Crystal, Symmetry, Method, Remark, net spin moment [μB per atom]
Tl3Ca7N2, Cmmm, r²SCAN, -, 0.00
CoFeMn2, F-43m, r²SCAN, the magnetic order is undecided, 1.08
BiGdSe3, R3m, r²SCAN, -, 0.00
Lu2Mo3O12, Pbcn, PBE0, -, 0.00